Calculated properties

crystal  space group  system  functional  remark  result
near-interface oxygen interstitial in a-Al$_2$O$_3$/ML-MoS$_2$  -  2.1 Å into the amorphous Al2O3 from interface 1, bonded to 1 Al + 1 O at charge +2, bonded to 2 Al + 1 H at charge -2, Fermi level at the VBM of monolayer MoS2, against O2 molecules  HISS  one site in one model; includes a wider rearrangement of the stack; not converged with the cell's size; an unsure charge correction; not checked against measurements  formation energy (charge +2) 0.14 eV
Zr(CH3)Cp adsorbed on Al-terminated D023-ZrAl3(110)  -  -  RPBE//rev-vdW-DF2  the same calculation in rev-vdW-DF2 missed its lab check  formation energy (against Zr(s), CH4(g) and H2(g)) 5.28 eV
V_O near the a-La$_2$O$_3$/a-HfO$_2$ interface  -  2.2 Å into the amorphous HfO2 from interface 2, at a site bonded to 4 Hf, Fermi level at the VBM of amorphous La2O3, against O2 molecules  r²SCAN  one site in one model; the defect moves or rebonds away from this site; not converged with the cell's size; a lower structure may be missing; not checked against measurements  formation energy (charge +2) 0.77 eV
CH$_3$CHOH adsorbed on the (0001) surface of ruthenium precovered with 0.6 p-cymene per nm²  -  1.59 nm² cell, cymene: p-cymene  rev-vdW-DF2  this method missed its lab check on clean surfaces  formation energy (against CH4(g), H2O(g) and H2(g)) 1.34 eV
vacant Si site near the boundary between Al$_2$O$_3$ and a Si(001) substrate  -  3.0 Å into the Si from interface 2, the lower (001) face of Si against Al2O3, at a site bonded to 4 Si, Fermi level at the VBM of Si, against Si  r²SCAN  one site in one model; a broken-symmetry spin state; not checked against measurements  formation energy (charge 0) 4.15 eV
an O vacancy near the interface of GeO2 on Ge(111)  -  4.7 Å into the amorphous GeO2 from interface 1, at a site bonded to 2 Ge, Fermi level at the VBM of Ge, against O2 molecules  HSE06  one site in one model; not checked against measurements  formation energy (charge +2) 4.81 eV; formation energy (charge +1) 4.63 eV; formation energy (charge 0) 2.98 eV
V_O near the SiO$_2$/relaxed Si$_{0.25}$Ge$_{0.75}$(001) interface  -  1.6 Å into the amorphous SiO2 from interface 2, at a site bonded to 2 Si, Fermi level at the VBM of Si0.25Ge0.75, against O2 molecules  r²SCAN  one site in one model; not checked against measurements  formation energy (charge +2) 8.31 eV; formation energy (charge +1) 7.95 eV; formation energy (charge 0) 5.34 eV
an O vacancy holding one H in amorphous Ga-Sn oxide (Ga:Sn = 1:1)  -  mean over sites, Fermi level at the conduction band minimum, against ½O2 and ½H2  r²SCAN  a learned potential made the glass; not checked against measurements; some of its traps are shallow in r2SCAN, and may ionise in a larger cell; at some sites another trap is over 1 eV lower  formation energy (charge -1) 4.71 eV
CH$_3$C(CH$_3$)N adsorbate on NiAl(100), Al-terminated  -  -  r2SCAN+rVV10//rev-vdW-DF2  the same calculation in rev-vdW-DF2 missed its lab check  formation energy (against CH4(g), NH3(g) and H2(g)) 1.33 eV
Hf(HCl)Cp2(NH)Cl adsorbed on Hf/N-terminated HfN(100)  -  -  rev-vdW-DF2  this method missed its lab check; an adsorbate's ring lies on the surface, and has nearly left its metal  formation energy (against Hf(s), CH4(g), HCl(g), NH3(g) and H2(g)) 4.58 eV
AlMo$_3$  Pm-3n  neutral molybdenum vacancy ($\mathrm{V_{Mo}}$), rich limits set by the pure elements or spontaneous vacancies, ignoring other compounds  RPBE on r2SCAN geometries  not checked against measurements  formation energy (Mo-rich) 3.05 eV; formation energy (Al-rich) 2.74 eV
Ir(CH2CHCHCH2)Cp adsorbed on Ir(211) precovered with 5.5 H per nm²  -  1.82 nm² cell  optB88-vdW//rev-vdW-DF2  the same calculation in rev-vdW-DF2 missed its lab check on clean surfaces  formation energy (against Ir(CH2CHCHCH2)Cp(g)) -3.30 eV; change in adsorption energy from the clean surface (positive if weaker) 1.00 eV
SiCl$_3$ adsorbed on Cl-precovered (4.4 nm⁻²) Si-terminated Mo$_3$Si(110)  -  1.35 nm² cell  r2SCAN+rVV10//rev-vdW-DF2  the same calculation in rev-vdW-DF2 missed its lab check on clean surfaces  formation energy (against HCl(g), SiH4(g) and H2(g)) -3.97 eV; change in adsorption energy from the clean surface (positive if weaker) -0.22 eV
CH$_3$CHOH on Mo(110) precovered with 1.7 ethylbenzene molecules per nm²  -  1.75 nm² cell, PhEt: ethylbenzene  RPBE//rev-vdW-DF2  the same calculation in rev-vdW-DF2 missed its lab check on clean surfaces; the search may have missed a lower arrangement of the layer  formation energy (against CH4(g), H2O(g) and H2(g)) 2.72 eV
O_i in a-In-Ga-O (In:Ga = 3:1)  -  at a site where it rests at charge 0 as a peroxide ion, with O bonded to Ga at 2.07 Å, In at 2.25 Å, In at 2.61 Å, and O bonded to In at 2.05 Å, In at 2.19 Å, Fermi level at the conduction band minimum, against ½O2  DD-PBE0  a learned potential made the glass; not checked against measurements, and a related check on crystals missed; one site in one model; includes a lasting rearrangement of the glass  formation energy (charge -2) -0.77 eV
CH$_2$CHCH$_2$ adsorbed on silicon-terminated IrSi(011) (lattice axes b < a < c) with a precoverage of 15.3 Si per nm²  -  1.57 nm² cell  r2SCAN+rVV10//rev-vdW-DF2  the same calculation in rev-vdW-DF2 missed its lab check on clean surfaces; the surface itself rearranges; an adsorbed state may be short-lived; the layer is metastable  formation energy (against CH4(g) and H2(g)) 1.94 eV; change in adsorption energy from the clean surface (positive if weaker) 0.03 eV
a-In-Ga-Zn-O (In:Ga:Zn = 4:1:1) containing an O_i defect  -  mean over sites, Fermi level at the conduction band minimum, against ½O2  HSE06 (relaxed in HSE06)  a learned potential made the glass; not checked against measurements, and a related check on crystals missed  formation energy (charge -1) 0.36 eV; formation energy (charge -2) -0.82 eV
atomic H adsorbed on Si-terminated MnP-type RhSi(011) (axes b < a < c) precovered with 20.2 Rh per nm²  -  1.58 nm² cell  RPBE//rev-vdW-DF2  the same calculation in rev-vdW-DF2 missed its lab check on clean surfaces  formation energy (against H2(g)) -0.39 eV; change in adsorption energy from the clean surface (positive if weaker) -0.17 eV
Al(CH3)Cp adsorbed on Al/Cu-terminated η2-CuAl(001) (axes b < c < a)  -  -  RPBE//rev-vdW-DF2  the same calculation in rev-vdW-DF2 missed its lab check  formation energy (against Al(s), CH4(g) and H2(g)) 7.24 eV
Hf-site In near the a-HfO$_2$/a-In$_3$GaZn$_2$O$_8$ interface  -  2.1 Å into the amorphous HfO2 from interface 2, at a site bonded to 7 O, Fermi level at the VBM of amorphous In3GaZn2O8, against tetragonal In and hcp Hf  r²SCAN  one site in one model; not checked against measurements  formation energy (charge +1) 7.28 eV; formation energy (charge 0) 7.79 eV; formation energy (charge -1) 7.87 eV
CH$_3$N(CH$_2$)CH$_2$CH(CH$_3$)O on θ-CuAl$_2$(101), Al/Cu termination  -  -  RPBE//rev-vdW-DF2  the same calculation in rev-vdW-DF2 missed its lab check; the surface itself rearranges  formation energy (against CH4(g), NH3(g), H2O(g) and H2(g)) 5.60 eV
interstitial N near the interface of SiO2 on Si(001) (model 2)  -  1.3 Å into the Si from interface 1, bonded to 3 Si at charge +1, bonded to 3 Si at charge -1, Fermi level at the VBM of Si, against N2 molecules  r²SCAN  one site in one model; not checked against measurements  formation energy (charge +1) -0.73 eV
interstitial O in amorphous In-Ga-Zn oxide (In:Ga:Zn = 1:4:1)  -  at a site where it rests at charge 0 as a peroxide ion, with O bonded to Ga at 1.94 Å, In at 2.22 Å, and O bonded to Ga at 1.93 Å, Ga at 2.27 Å, Fermi level at the conduction band minimum, against ½O2  HSE06 (relaxed in HSE06)  a learned potential made the glass; not checked against measurements, and a related check on crystals missed; one site in one model  formation energy (charge 0) 1.24 eV; formation energy (charge -2) -2.15 eV
interstitial-type O defect near the boundary of non-crystalline ZrO$_2$ on non-crystalline Al$_2$O$_3$  -  0.2 Å into the amorphous Al2O3 from interface 2, bonded to 1 Al + 1 O + 2 Zr at charge 0, bonded to 2 Al + 1 Zr at charge -2, Fermi level at the VBM of amorphous ZrO2, against O2 molecules  r²SCAN  one site in one model; not checked against measurements  formation energy (charge 0) 0.61 eV; formation energy (charge -1) 2.05 eV
V_O near the a-Al$_2$O$_3$/a-SiO$_2$ interface  -  4.7 Å into the amorphous SiO2 from interface 1, at a site bonded to 2 Si, Fermi level at the VBM of amorphous Al2O3, against O2 molecules  HISS  one site in one model; its rebonding leaves an atom further out short of a bond; not checked against measurements  formation energy (charge +2) -0.07 eV
Al(CH$_3$)$_2$ adsorbed on Al-terminated RuAl(100) carrying 2.5 preadsorbed C2H5C5H4 per nm²  -  1.61 nm² cell  rev-vdW-DF2  this method missed its lab check on clean surfaces; the layer rearranges into a higher form than its reference, and a lower one may exist; an adsorbed state may be short-lived; the search may have missed a lower arrangement of the layer  formation energy (against Al(s), CH4(g) and H2(g)) 1.39 eV
Mg on Hf's site near the interface of monoclinic HfO2(001) on amorphous SiO2  -  1.2 Å into the monoclinic HfO2 from interface 2, at a site bonded to 7 O, Fermi level at the VBM of monoclinic HfO2, against hcp Mg and hcp Hf  HISS  one site in one model; a hybrid's energy for a metal is a doubtful reference; not checked against measurements  formation energy (charge +2) 3.85 eV; formation energy (charge +1) 5.91 eV; formation energy (charge 0) 7.70 eV; formation energy (charge -1) 9.96 eV; formation energy (charge -2) 12.31 eV
near-interfacial O vacancy in the Al$_2$O$_3$/GaAs(001) heterostructure (As-terminated substrate)  -  2.5 Å into the amorphous Al2O3 from interface 1, the upper As-terminated (001) face of GaAs against Al2O3, at a site bonded to 3 Al, Fermi level at the VBM of GaAs, against O2 molecules  r²SCAN  one site in one model; not checked against measurements  formation energy (charge +1) 7.51 eV; formation energy (charge 0) 6.70 eV
O interstitial near the interface of SiO$_2$ on the (0001) and (000-1) faces of 4H-SiC, model 3  -  5.6 Å into the 4H-SiC from interface 1, the Si face, (0001), of 4H-SiC against SiO2, bonded to 1 C + 2 Si at charge +2, bonded to 4 Si at charge -2, Fermi level at the VBM of 4H-SiC, against O2 molecules  r²SCAN  one site in one model; not checked against measurements  formation energy (charge 0) 0.94 eV
NH adsorbate on Ni$_2$Al$_3$(10-11), Al-terminated  -  -  RPBE//rev-vdW-DF2  the same calculation in rev-vdW-DF2 missed its lab check  formation energy (against NH3(g) and H2(g)) -0.84 eV
Al on Si's site near the interface of Si3N4 on the polar faces of Al0.25Ga0.75N  -  2.6 Å into the amorphous Si3N4 from interface 1, the metal face, (0001), of Al0.25Ga0.75N against Si3N4, at a site bonded to 4 N, Fermi level at the VBM of Al0.25Ga0.75N, against fcc Al and Si  HISS  one site in one model; the defect moves or rebonds away from this site; not converged with the cell's size; a hybrid's energy for a metal is a doubtful reference; not checked against measurements  formation energy (charge +2) -1.48 eV; formation energy (charge +1) -0.15 eV
MoP* on the Mo/N-terminated β-Mo$_2$N(001) surface  -  -  rev-vdW-DF2  this method missed its lab check  formation energy (against Mo(s), PH3(g) and H2(g)) -0.53 eV